Calculations on Se-site Cl (next to 1 Mn and 2 P) in MnPSe4 (C2/m) (1 in 24) with rVV10 yield a lattice parameter a of 12.03 Å, a b of 3.568 Å, a cell length c of 6.243 Å, a ⟨d⟩ from the doped site to its 3 NNs of 2.707 Å and a relative change in volume per atom of 0.841 %.
Calculations on barium palladium germanide (BaPd3Ge) (Imma) with r2SCAN yield a lattice parameter a of 5.770 Å, a b of 9.382 Å and a cell length c of 8.050 Å.
Calculations on Cd-site Bi (site 2 of 2) in Cd2GeSiP4 (I-4) (1 in 10) with r2SCAN yield a lattice parameter a of 5.814 Å, a cell length c of 10.48 Å, a ⟨d⟩ from the doped site to its 4 NNs of 2.770 Å and a relative change in volume per atom of 1.380 %.
Calculations on CoSn4 (Ccce) with PBEsol yield a lattice parameter a of 6.170 Å, a b of 11.48 Å, a cell length c of 6.107 Å, a density ρ of 8.195 g/cm3, an average distance from each atom to its closest neighbor of 2.654 Å and a shortest interatomic distance of 2.654 Å.
With r2SCAN, we obtain for Ga-site Sn (site 2 of 2) in MgScIr4Ga2 intermetallic (P4/mmm) (25% Sn) a lattice parameter a of 4.386 Å, a cell length c of 6.191 Å, a ⟨d⟩ from the doped site to its 8 NNs of 2.748 Å and a relative change in volume per atom of 2.562 %.
Calculations on MgPb3S4 (R-3m) with r2SCAN yield a lattice parameter a of 4.071 Å and a cell length c of 40.72 Å.
Calculations on SnGe3Si2N8 (R-3m) with r2SCAN yield a lattice parameter a of 5.788 Å and a cell length c of 14.29 Å.
With r2SCAN, we obtain for Al-site Ni in titanium aluminum carbide (Ti3AlC) (R-3m) (1 in 7) a lattice parameter a of 5.881 Å, a cell length c of 7.195 Å, a ⟨d⟩ from the doped site to its 12 NNs of 2.899 Å and a relative change in volume per atom of -0.703 %.
Calculations on Hg4S2SeTe (Pmm2) with r2SCAN yield a lattice parameter a of 4.352 Å, a b of 8.711 Å and a cell length c of 6.144 Å.
Calculations on YMnGeO5 (P-1) with r2SCAN yield a lattice parameter a of 5.497 Å, a b of 5.688 Å and a cell length c of 6.859 Å.
Calculations on cadmium mercury oxide (CdHgO2) (C2/m) with r2SCAN yield a lattice parameter a of 6.065 Å, a b of 3.501 Å, a cell length c of 6.583 Å, a density ρ of 8.605 g/cm3, an average distance from each atom to its closest neighbor of 2.075 Å and a mean interatomic distance between mercury and its 2 nearest neighbouring atoms of 1.993 Å.
Calculations on F substituting for O (site 7 of 9) in La4LuScO9 (Cm) (1 in 18) with PBEsol yield a lattice parameter a of 18.98 Å, a b of 3.933 Å, a cell length c of 6.432 Å, a ⟨d⟩ from the doped site to its 3 NNs of 2.239 Å and a relative change in volume per atom of 1.536 %.
Calculations on O-site N (next to 1 Bi) in potassium barium bismuth oxide (KBa2BiO5) (Immm) (1 in 20) with HSE06 yield a lattice parameter a of 4.290 Å, a b of 6.481 Å, a cell length c of 12.19 Å, an average distance from the dopant site to its nearest neighbor of 2.135 Å and a relative change in volume per atom of 0.836 %.
With r2SCAN, we obtain for Ge substituting for Mo in A15 Mo3Sn (Pm-3n) (1 in 24) a lattice parameter a of 5.101 Å, a ⟨d⟩ from the doped site to its 14 NNs of 2.986 Å and a relative change in volume per atom of 0.433 %.
With r2SCAN, we obtain for Sn-site Zn in Ca3PtGa3Sn2 intermetallic (P31m) (1 in 6) a lattice parameter a of 7.260 Å, a cell length c of 4.380 Å, a ⟨d⟩ from the doped site to its 9 NNs of 2.990 Å and a relative change in volume per atom of -1.214 %.
Calculations on Lu substituting for La in LaRuFeP2 (I-4m2) (1 in 5) with r2SCAN yield a lattice parameter a of 3.919 Å, a cell length c of 10.67 Å, a ⟨d⟩ from the doped site to its 16 NNs of 3.213 Å and a relative change in volume per atom of -2.978 %.
Calculations on P-site Si in calcium silver phosphide (CaAg4P2) (Cmmm) (25% Si) with r2SCAN yield a lattice parameter a of 4.151 Å, a b of 15.02 Å, a cell length c of 4.136 Å, an average distance from the dopant site to its nearest neighbor of 2.242 Å and a relative change in volume per atom of 0.156 %.
With PBEsol, we obtain for Al substituting for Sn in La3Ag4Sn2Ge2 (C2/m) (1 in 6) a lattice parameter a of 8.477 Å, a b of 15.21 Å, a cell length c of 4.592 Å, a ⟨d⟩ from the doped site to its 6 NNs of 2.700 Å and a relative change in volume per atom of -0.868 %.
With r2SCAN, we obtain for Zn-site Ga in CdZnSeTe (Pmn21) (25% Ga) a lattice parameter a of 4.414 Å, a b of 8.753 Å, a cell length c of 6.018 Å, a ⟨d⟩ from the doped site to its 4 NNs of 2.647 Å and a relative change in volume per atom of 2.348 %.
Calculations on MgAuCu2 intermetallic (I4/mmm) with r2SCAN yield a lattice parameter a of 3.858 Å, a cell length c of 7.720 Å, a density ρ of 10.07 g/cm3, an average distance from each atom to its closest neighbor of 2.728 Å and a shortest interatomic distance of 2.728 Å.
Calculations on La6IrNi intermetallic (P-1) with PBEsol yield a lattice parameter a of 6.796 Å, a b of 6.793 Å, a cell length c of 7.638 Å, a density ρ of 6.872 g/cm3, an average distance from each atom to its closest neighbor of 2.794 Å and a mean interatomic distance between nickel and its 6 nearest neighbouring atoms of 2.790 Å.
With PBEsol, we obtain for a (110) film of CaPdBi (about 7 Å thick) a lattice parameter a of 4.734 Å, a b of 6.696 Å, an average distance from each atom to its closest neighbor of 2.800 Å and a vertical distance between the top and bottom atoms of 4.760 Å.
Calculations on Pb-site Al in half-Heusler ErAuPb (1 in 8) with PBEsol yield a lattice parameter a of 6.744 Å, a ⟨d⟩ from the doped site to its 4 NNs of 2.750 Å and a relative change in volume per atom of -1.493 %.
Calculations on Te-site Ga in a sheet of TeSe2 (1 in 16) with r2SCAN yield a lattice parameter a of 3.926 Å, a vertical distance between the top and bottom atoms of 3.379 Å, a ⟨d⟩ from the doped site to its 6 NNs of 2.625 Å and an areal strain based on area per atom of -1.503 %.
With PBEsol, we obtain for Ir-site In (site 1 of 2) in Hf2MnFeIr2Al2 (P-4m2) (1 in 8) a lattice parameter a of 4.353 Å, a cell length c of 6.197 Å, a ⟨d⟩ from the doped site to its 8 NNs of 2.764 Å and a relative change in volume per atom of 1.635 %.
With r2SCAN, we obtain for NaMgSO4F (C2/c) a lattice parameter a of 6.604 Å, a b of 8.544 Å and a cell length c of 7.026 Å.
Calculations on YTiAu6 intermetallic (Pmm2) with r2SCAN yield a lattice parameter a of 4.817 Å, a b of 6.150 Å and a cell length c of 4.953 Å.
Calculations on SrTiPd6 (P4/mmm) with r2SCAN yield a lattice parameter a of 4.063 Å and a cell length c of 8.073 Å.
With r2SCAN, we obtain for Pd-site Cd (9-fold site) in BaPd5Ga2 intermetallic (Immm) (1 in 20) a lattice parameter a of 4.060 Å, a b of 7.189 Å, a cell length c of 10.30 Å, a ⟨d⟩ from the doped site to its 9 NNs of 2.860 Å and a relative change in volume per atom of 1.391 %.
Calculations on Co-site Cu (site 2 of 3) in NbCo5Al4 intermetallic (P4/mmm) (1 in 20) with r2SCAN yield a lattice parameter a of 2.795 Å, a cell length c of 15.13 Å, a ⟨d⟩ from the doped site to its 13 NNs of 2.682 Å and a relative change in volume per atom of 0.443 %.
Calculations on zirconium copper gallium sulfide (ZrCuGaS3) (Cmcm) with r2SCAN yield a lattice parameter a of 3.700 Å, a b of 13.20 Å and a cell length c of 9.758 Å.
Calculations on Ta-site Mo in Ta4V3Rh intermetallic (P4/mmm) (1 in 16) with r2SCAN yield a lattice parameter a of 4.435 Å, a cell length c of 6.309 Å, a ⟨d⟩ from the doped site to its 8 NNs of 2.693 Å and a relative change in volume per atom of -0.490 %.